We ran transition-state theory on rev-vdW-DF2//r2SCAN+rVV10 on the reaction Mo(CO)6 → Mo(CO)5* + CO at a full inhibitor layer of pivalic acid (bound by tBuCOOH + NH2* → C5H9O2* + NH3; 3.4 per nm²) on amorphous Si3N4 with 4.3 NH2 and 4.3 NH per nm² (1.16 nm² cell, gas at 10 Pa) (remark: not checked against measurements; from a constrained structure, not a true saddle; its edge-sharing tetrahedra may be unusually reactive; one patch of a glass that a learned potential made; the final products' energy is unknown; the slab has a lower form; with estimated vibrations) and found that its log10 of the net rate per site in s⁻¹ at 150 °C, ignoring competing reactions is -70.7, its log10 of the net rate per site in s⁻¹ at 250 °C, ignoring competing reactions is -57.3 and its log10 of the net rate per site in s⁻¹ at 350 °C, ignoring competing reactions is -48.1.
We ran transition-state theory on r2SCAN+rVV10 on the reaction AlMe3 → C3H8Al* + H* (by C-H scission, with the H going to the surface's N; AlMe3 = trimethylaluminium) on bare TiN(100) slab (1.16 nm² supercell, gas pressure 10 Pa) (remark: this method missed its lab check on sticking probabilities; the product can fall back, so it assumes a further step that takes 1 s; the product is barely a minimum; with estimated vibrations) and found that its log10 of the net rate per site in s⁻¹ at 150 °C, ignoring competing reactions is -16.9, its log10 of the net rate per site in s⁻¹ at 250 °C, ignoring competing reactions is -13.8, its log10 of the net rate per site in s⁻¹ at 350 °C, ignoring competing reactions is -11.6 and its log10 of the net rate per site in s⁻¹ at 450 °C, ignoring competing reactions is -10.8.
When the reaction O-H* + Ru(EtCp)(NC4H4) → O-Ru(NC4H4)* + EtCpH (Ru(EtCp)(NC4H4) = (ethylcyclopentadienyl)(pyrrolyl)ruthenium) on methylated amorphous SiO2 as a model for SiOCH, with 2.8 Si–CH3 nm⁻² and 1.4 OH nm⁻² (1.45 nm² supercell, gas pressure 10 Pa) is calculated with transition-state theory on ωB97M-V//r2SCAN+rVV10 (remark: r2SCAN+rVV10 missed its lab check on sticking probabilities; a lower path may exist; one patch of a glass that a learned potential made; the product can fall back, so it assumes a further step that takes 1 s; the slab may have a lower form; with estimated vibrations), the log10 of the net rate per site in s⁻¹ at 150 °C, ignoring competing reactions is -22.5, the log10 of the net rate per site in s⁻¹ at 250 °C, ignoring competing reactions is -19.9, the log10 of the net rate per site in s⁻¹ at 350 °C, ignoring competing reactions is -16.4 and the log10 of the net rate per site in s⁻¹ at 450 °C, ignoring competing reactions is -13.9.
When the reaction O-H* + AlMe2(OiPr) → O-AlMe(OiPr)* + CH4 (AlMe2(OiPr) = isopropoxodimethylaluminium) on amorphous HfO2 with 6.7 OH per nm² (1.19 nm² cell, gas at 10 Pa) is calculated with transition-state theory on rev-vdW-DF2//r2SCAN+rVV10 (remark: this method missed its lab check on sticking probabilities; includes a rearrangement of the surface; one patch of a glass that a learned potential made; with estimated vibrations), the log10 of the net rate per site in s⁻¹ at 150 °C, ignoring competing reactions is 3.8, the log10 of the net rate per site in s⁻¹ at 250 °C, ignoring competing reactions is 4.3, the log10 of the net rate per site in s⁻¹ at 350 °C, ignoring competing reactions is 4.3 and the log10 of the net rate per site in s⁻¹ at 450 °C, ignoring competing reactions is 4.3.
We ran transition-state theory on rev-vdW-DF2//r2SCAN+rVV10 on the reaction O-H* + Ru(tmm)(CO)3 → O-Ru(CO)3(tmm·H)* (Ru(tmm)(CO)3 = tricarbonyl(trimethylenemethane)ruthenium) at a full inhibitor layer of aniline (bound by aniline + OH* → C6H6N* + H2O; 4.2 per nm²) on Cu2O(100) model of the Cu native oxide, with 5.6 bridging OH sites per nm² (1.43 nm² supercell, gas pressure 10 Pa) (remark: not checked against measurements; from a constrained structure, not a true saddle; the final products' energy is unknown; with estimated vibrations) and found that its log10 of the net rate per site in s⁻¹ at 150 °C, ignoring competing reactions is -47.2, its log10 of the net rate per site in s⁻¹ at 250 °C, ignoring competing reactions is -38.3 and its log10 of the net rate per site in s⁻¹ at 350 °C, ignoring competing reactions is -32.3.
We ran transition-state theory on optB88-vdW//r2SCAN+rVV10 on the reaction MoCl5 → MoCl4* + Cl* at a full inhibitor layer of acetic acid (bound by AcOH + OH* → C2H3O2* + H2O; 3.9 per nm²) on amorphous Ta2O5 with 4.7×10¹⁴ OH/cm² (1.27 nm² supercell, gas pressure 10 Pa) (remark: not checked against measurements; a lower path may exist; from a constrained structure, not a true saddle; one patch of a glass that a learned potential made; the product can fall back, so it assumes a further step that takes 1 s; the reference layer relaxed to a lower form; the slab has a lower form; the top may be a constrained point on the way into the layer; with estimated vibrations) and found that its log10 of the net rate per site in s⁻¹ at 250 °C, ignoring competing reactions is -5.8, its log10 of the net rate per site in s⁻¹ at 400 °C, ignoring competing reactions is -7.0 and its log10 of the net rate per site in s⁻¹ at 550 °C, ignoring competing reactions is -8.1.
We ran transition-state theory on HSE06-D3(BJ)//r2SCAN+rVV10 on the reaction N-H* + Mo(C6H6)2 → N-Mo(C6H6)(C6H6·H)* on AlN(0001) with a mixed 3:1 NH2:NH3 termination, one group on every top Al atom (1.00 nm² supercell, gas pressure 10 Pa) (remark: r2SCAN+rVV10 missed its lab check on sticking probabilities; a lower path may exist; a structure isn't fully relaxed; an upper limit; other bonds change too; the polar slab has an unscreened field; the product can fall back, so it assumes a further step that takes 1 s; with estimated vibrations) and found that its log10 of the net rate per site in s⁻¹ at 150 °C, ignoring competing reactions is -37.8, its log10 of the net rate per site in s⁻¹ at 250 °C, ignoring competing reactions is -31.5, its log10 of the net rate per site in s⁻¹ at 350 °C, ignoring competing reactions is -28.5 and its log10 of the net rate per site in s⁻¹ at 450 °C, ignoring competing reactions is -26.4.
When the reaction HfCp(NMe2)3 → Hf(C5H5)(NMe2)2* + NMe2* (HfCp(NMe2)3 = (cyclopentadienyl)tris(dimethylamido)hafnium) at a full inhibitor layer of trimethylamine (bound by NMe3 → C3H8N* + ½ H2; 3.4 per nm²) on bare W(110) slab (1.48 nm² supercell, gas pressure 10 Pa) is calculated with transition-state theory on optB88-vdW//r2SCAN+rVV10 (remark: not checked against measurements; from a constrained structure, not a true saddle; the final products' energy is unknown; with estimated vibrations), the log10 of the net rate per site in s⁻¹ at 150 °C, ignoring competing reactions is -44.4, the log10 of the net rate per site in s⁻¹ at 250 °C, ignoring competing reactions is -37.3 and the log10 of the net rate per site in s⁻¹ at 350 °C, ignoring competing reactions is -32.4.
We ran transition-state theory on r2SCAN+rVV10 on the reaction O-H* + MoO2Cl2 → O-MoO2Cl* + HCl at a full inhibitor layer of CF3COOH (bound by CF3COOH + OH* → C2O2F3* + H2O; 3.6 per nm²), less one molecule per cell, on amorphous Al2O3 with 7.2×10¹⁴ OH/cm² (1.11 nm² supercell, gas pressure 10 Pa) (remark: not checked against measurements; one patch of a glass that a learned potential made; the slab has a lower form; with estimated vibrations) and found that its log10 of the net rate per site in s⁻¹ at 250 °C, ignoring competing reactions is 1.8, its log10 of the net rate per site in s⁻¹ at 400 °C, ignoring competing reactions is 1.1 and its log10 of the net rate per site in s⁻¹ at 550 °C, ignoring competing reactions is 0.7.
We ran transition-state theory on rev-vdW-DF2//r2SCAN+rVV10 on the reaction RuCpEt(CO)2 → Ru(C5H5)Et(CO)* + CO* (RuCpEt(CO)2 = dicarbonyl(cyclopentadienyl)(ethyl)ruthenium) on bare C54-TiSi2(001) slab (1.57 nm² supercell, gas pressure 10 Pa) (remark: this method missed its lab check on sticking probabilities; a higher saddle may lie on the way; includes a rearrangement of the surface; other bonds change too; the adsorbed molecule has a nearly broken bond; the product can fall back, so it assumes a further step that takes 1 s; the slab has a lower form) and found that its log10 of the net rate per site in s⁻¹ at 150 °C, ignoring competing reactions is 0.3, its log10 of the net rate per site in s⁻¹ at 250 °C, ignoring competing reactions is 0.2, its log10 of the net rate per site in s⁻¹ at 350 °C, ignoring competing reactions is 0.2 and its log10 of the net rate per site in s⁻¹ at 450 °C, ignoring competing reactions is -0.4.
We ran transition-state theory on rev-vdW-DF2//r2SCAN+rVV10 on the reaction [C5H9O2]* + Hf(NMe2)4 → NMe2* + [C5H9O2]Hf(NMe2)3* (Hf(NMe2)4 = tetrakis(dimethylamido)hafnium) at a full inhibitor layer of pivalic acid (bound by tBuCOOH → C5H9O2* + ½ H2; 3.8 per nm²) on bare Ru(0001) slab (1.57 nm² supercell, gas pressure 10 Pa) (remark: not checked against measurements; a chelated product may be lower; a product has no bond to the surface, and might desorb; with estimated vibrations) and found that its log10 of the net rate per site in s⁻¹ at 150 °C, ignoring competing reactions is -29.4, its log10 of the net rate per site in s⁻¹ at 250 °C, ignoring competing reactions is -25.1 and its log10 of the net rate per site in s⁻¹ at 350 °C, ignoring competing reactions is -22.1.
We ran transition-state theory on rev-vdW-DF2//r2SCAN+rVV10 on the reaction Ru(chd)(CO)3 → Ru(chd)(CO)2* + CO* (Ru(chd)(CO)3 = tricarbonyl(1,3-cyclohexadiene)ruthenium) on bare Cu(111) (0.88 nm² cell, gas at 10 Pa) (remark: this method missed its lab check on sticking probabilities; a lower, reacted state exists; the product can fall back, so it assumes a further step that takes 1 s; with estimated vibrations) and found that its log10 of the net rate per site in s⁻¹ at 150 °C, ignoring competing reactions is 1.0, its log10 of the net rate per site in s⁻¹ at 250 °C, ignoring competing reactions is -1.6, its log10 of the net rate per site in s⁻¹ at 350 °C, ignoring competing reactions is -3.4 and its log10 of the net rate per site in s⁻¹ at 450 °C, ignoring competing reactions is -4.6.
When the reaction Ru(tmm)(CO)3 → Ru(tmm)(CO)2* + CO (Ru(tmm)(CO)3 = tricarbonyl(trimethylenemethane)ruthenium) at a full inhibitor layer of pyridine (bound by pyridine + H* → C5H6N*; 1.4 per nm²) on amorphous TiO2 with 4.1×10¹⁴ OH/cm² (1.46 nm² supercell, gas pressure 10 Pa) is calculated with transition-state theory on r2SCAN+rVV10 (remark: not checked against measurements; an unconfirmed saddle; one patch of a glass that a learned potential made; the reference layer relaxed to a lower form; the separated products may be too high; with estimated vibrations), the log10 of the net rate per site in s⁻¹ at 150 °C, ignoring competing reactions is -13.5, the log10 of the net rate per site in s⁻¹ at 250 °C, ignoring competing reactions is -11.1 and the log10 of the net rate per site in s⁻¹ at 350 °C, ignoring competing reactions is -9.4.
We ran transition-state theory on HSE06-D3(BJ)//r2SCAN+rVV10 on the reaction O-H* + HfCl4 → O-HfCl3* + HCl at a full inhibitor layer of acetylacetone (enol) (bound by Hacac + OH* → C5H7O2* + H2O; 3.0 per nm²) on hydroxylated m-ZrO2(-111), bridging OH coverage 4.5 nm⁻² (1.33 nm² supercell, gas pressure 10 Pa) (remark: not checked against measurements; from a constrained structure, not a true saddle; with estimated vibrations) and found that its log10 of the net rate per site in s⁻¹ at 150 °C, ignoring competing reactions is 0.2, its log10 of the net rate per site in s⁻¹ at 250 °C, ignoring competing reactions is 0.0 and its log10 of the net rate per site in s⁻¹ at 350 °C, ignoring competing reactions is 0.0.
When the reaction Mo(NMe2)4 → C8H23MoN4* + H* (by C-H scission; Mo(NMe2)4 = tetrakis(dimethylamido)molybdenum) at a full inhibitor layer of aniline (bound by aniline → C6H6N* + ½ H2; 2.6 per nm²) on bare Mo(110) slab (1.54 nm² supercell, gas pressure 10 Pa) is calculated with transition-state theory on r2SCAN+rVV10 (remark: not checked against measurements; an unconfirmed saddle; assumes that the H is carried off; other bonds change too; the inhibitors move aside, over an unknown barrier; with estimated vibrations), the log10 of the net rate per site in s⁻¹ at 150 °C, ignoring competing reactions is -20.2, the log10 of the net rate per site in s⁻¹ at 250 °C, ignoring competing reactions is -17.4 and the log10 of the net rate per site in s⁻¹ at 350 °C, ignoring competing reactions is -15.4.
We ran transition-state theory on optB88-vdW//r2SCAN+rVV10 on the reaction MoO2Cl2 → MoO2Cl* + Cl* at a full inhibitor layer of butanethiol (bound by BuSH + OH* → C4H9S* + H2O; 5.2 per nm²) on amorphous InGaZnO4 with 6.9×10¹⁴ OH/cm² (1.16 nm² supercell, gas pressure 10 Pa) (remark: not checked against measurements; an unconfirmed saddle; one patch of a glass that a learned potential made; the product can fall back, so it assumes a further step that takes 1 s; the slab has a lower form; with estimated vibrations) and found that its log10 of the net rate per site in s⁻¹ at 250 °C, ignoring competing reactions is -14.3, its log10 of the net rate per site in s⁻¹ at 400 °C, ignoring competing reactions is -14.0 and its log10 of the net rate per site in s⁻¹ at 550 °C, ignoring competing reactions is -13.8.